First-principles data

1. La2Ni2In (space group P4/mbm), +1.2% biaxial strain in the (100) plane: DFT (PBEsol) electronic DOS in a window of about ±0.2 eV centered on the Fermi energy 0.685 states/eV per atom, strain-induced change in total energy 1.831 meV per atom, average of the two in-plane principal stresses (tension taken as positive) 1.094 GPa
2. FeNi5 (space group P-62m): MS-B86bl electronic DOS in a window of about ±0.2 eV centered on the Fermi energy 0.898 states/eV per atom, degree of spin polarisation around E_F -65.74 %, max. atomic spin moment m_s 2.959 μ_B
3. ScAuPb5 (space group P4/mmm): r2SCAN+SOC electronic DOS in a window of about ±0.2 eV centered on the Fermi energy 0.669 states/eV per atom
4. Ta3P4 (space group Immm): DFT (PBEsol) electronic DOS in a window of about ±0.2 eV centered on the Fermi energy 0.450 states/eV per atom
5. MoTlBr6 (space group Fm-3m): r2SCAN-L electronic DOS in a window of about ±0.2 eV centered on the Fermi energy 0.952 states/eV per atom, degree of spin polarisation around E_F 100 %, max. atomic spin moment m_s 0.967 μ_B
6. TaHf2C2 (space group R-3m): optPBE-vdW electronic DOS in a window of about ±0.2 eV centered on the Fermi energy 0.705 states/eV per atom
7. Bi (space group Pnma), at 4 GPa: optPBE-vdW (remark: doubtful) electronic DOS in a window of about ±0.2 eV centered on the Fermi energy 0.426 states/eV per atom
8. CrNi2AuN (space group P4/mmm): AM05 (remark: not the ground state) electronic DOS in a window of about ±0.2 eV centered on the Fermi energy 0.676 states/eV per atom, degree of spin polarisation around E_F 7.29 %, max. atomic spin moment m_s 1.723 μ_B
9. Zr2TaVGe2 (space group Immm): AM05 electronic DOS in a window of about ±0.2 eV centered on the Fermi energy 0.505 states/eV per atom
10. Ge3C2 (space group I-4m2): vdW-DF-C09 electronic DOS in a window of about ±0.2 eV centered on the Fermi energy 0.261 states/eV per atom
11. La2RuFeSi4 (space group Amm2): N12 electronic DOS in a window of about ±0.2 eV centered on the Fermi energy 0.597 states/eV per atom
12. Mo2VTe6 (space group C2/m): MGGAC electronic DOS in a window of about ±0.2 eV centered on the Fermi energy 0.368 states/eV per atom, degree of spin polarisation around E_F 23.66 %, max. atomic spin moment m_s 1.879 μ_B
13. CaOsPtSi2 (space group I-4m2): TM electronic DOS in a window of about ±0.2 eV centered on the Fermi energy 0.310 states/eV per atom
14. Sc2PSb (space group P63/mmc): DFT (r2SCAN) electronic DOS in a window of about ±0.2 eV centered on the Fermi energy 0.252 states/eV per atom, G_VRH 51.68 GPa, Young's modulus E in the Hill approximation 128.9 GPa, elastic constant C11 133.9 GPa, elastic constant C12 48.94 GPa, elastic constant C13 63.42 GPa
15. Co2Pd7 (space group P-31m): DFT (PBEsol) electronic DOS in a window of about ±0.2 eV centered on the Fermi energy 1.177 states/eV per atom, degree of spin polarisation around E_F -61.66 %, max. atomic spin moment m_s 2.074 μ_B, E_MAE (easy axis > 0) 0.116 meV per atom, magnetocrystalline anisotropy constant K (K > 0 for an easy axis) 1.345 MJ/m³, orbital moment of the most magnetic element 0.106 μ_B
16. CuGePS (space group R3m), +4.5% shear strain between [0001] and [1-100]: DFT (PBEsol) electronic DOS in a window of about ±0.2 eV centered on the Fermi energy 0.089 states/eV per atom, strain-induced change in total energy 4.528 meV per atom, shear component of the stress tensor 1.734 GPa
17. Ga3P2As (space group Immm): DFT (r2SCAN) electronic DOS in a window of about ±0.2 eV centered on the Fermi energy 0.495 states/eV per atom
18. Au5Sn (space group R32), +4.5% shear strain between [0001] and [1-100]: MS-PBEl electronic DOS in a window of about ±0.2 eV centered on the Fermi energy 0.272 states/eV per atom, shear component of the stress tensor 1.548 GPa
19. GeSnC (space group Ima2), at 9 GPa: DFT (r2SCAN) electronic DOS in a window of about ±0.2 eV centered on the Fermi energy 0.347 states/eV per atom
20. IrCoCu2Al6 (space group P3m1), +4.5% shear strain between [0001] and [1-100]: mBEEF electronic DOS in a window of about ±0.2 eV centered on the Fermi energy 0.253 states/eV per atom
21. Hf5C4O (space group R-3m), on the lattice of Ti5C4O: r2SCAN+D3(BJ) electronic DOS in a window of about ±0.2 eV centered on the Fermi energy 0.223 states/eV per atom
22. La2SiO2 (space group I4/mmm): v2-sregTM electronic DOS in a window of about ±0.2 eV centered on the Fermi energy 0.768 states/eV per atom
23. La2Mn2CSi2 (space group C2/m), on the lattice of La2Mn2CGe2: DFT (PBEsol) (remark: doubtful: the average over energy may be far from the value at the Fermi level itself, and can even change the other way) electronic DOS in a window of about ±0.2 eV centered on the Fermi energy 0.889 states/eV per atom
24. MnRh5Au2 (space group I4/mmm): DFT (r2SCAN) (remark: not the ground state) electronic DOS in a window of about ±0.2 eV centered on the Fermi energy 1.085 states/eV per atom, degree of spin polarisation around E_F 42.23 %, max. atomic spin moment m_s 3.691 μ_B
25. Ti3Co5 (space group Cmmm): DFT-LDA electronic DOS in a window of about ±0.2 eV centered on the Fermi energy 0.713 states/eV per atom, max. atomic spin moment m_s 0.001 μ_B
26. Nb3Pt3Ge2Si (space group P-62m): mBEEF electronic DOS in a window of about ±0.2 eV centered on the Fermi energy 0.704 states/eV per atom
27. Cu2CdPbTe4 (space group I-42m): N12 electronic DOS in a window of about ±0.2 eV centered on the Fermi energy 0.229 states/eV per atom
28. Ni2AgCu2Al5 (space group C2/m), +2.4% biaxial strain in the (010) plane: DFT (r2SCAN) electronic DOS in a window of about ±0.2 eV centered on the Fermi energy 0.285 states/eV per atom, average of the two in-plane principal stresses (tension taken as positive) 5.226 GPa
29. YZrFeGe2 (space group C2/m): hybrid DFT (HSE06) electronic DOS in a window of about ±0.2 eV centered on the Fermi energy 0.439 states/eV per atom
30. Pt2Ni2CuRu3 (space group I4mm): DFT (r2SCAN) electronic DOS in a window of about ±0.2 eV centered on the Fermi energy 1.416 states/eV per atom
31. PbGeSi (space group P-3m1): hybrid DFT (HSE06) electronic DOS in a window of about ±0.2 eV centered on the Fermi energy 0.364 states/eV per atom
32. La3RhAl3Sn2 (space group P-62m): DFT (r2SCAN) electronic DOS in a window of about ±0.2 eV centered on the Fermi energy 0.370 states/eV per atom